DFT results

[r2SCAN meta-GGA] Cu₄Zn (C2/m, no. 12): interband ε2 (3 eV) = 5.8, interband ε2 (5 eV) = 6.4
[r2SCAN meta-GGA] CrZn₇ (Fm3̄m, no. 225): interband ε2 (3 eV) = 15, interband ε2 (5 eV) = 6.4